First-principles data

1. WMo<sub>3</sub>Se<sub>7</sub>Te (Pm), neutral selenium-site vacancy (VSe) (site 7 of 7), 24-atom cell, from the pure elements: HSE06 (remark: doubtful: it includes the strain energy of another functional's geometry) formation energy E<sub>f</sub> 3.1 eV
2. Sn<sub>2</sub>GeSi<sub>3</sub>N<sub>8</sub> (R3m), neutral tin-site vacancy (VSn) (4-fold site), 28-atom cell: r2SCAN (remark: doubtful: the moment doesn't fit the electron count, so bands are partly filled on this k-mesh) net spin magnetic moment per cell 2.806 Bohr magnetons, largest local spin magnetic moment μ<sub>spin</sub> 0.635 Bohr magnetons